Simulation summary

Calculations on an O atom (bonded to 1 Ga and 3 Zn; 3.60 Å from the defect) at an O vacancy holding two H (charge 0; as two H on metals; the missing O was bonded to 1 Ga and 3 Zn; nearest metals Zn at 1.7 Å, Zn at 1.9 Å, Zn at 2.5 Å, Ga at 3.1 Å and In at 3.4 Å) in amorphous InGaZnO4 with HSE06 on r2SCAN geometries (remark: such values missed their lab check; a learned potential made the glass) yield an electric quadrupole coupling constant C_Q of the O-17 nucleus of -2.68 MHz.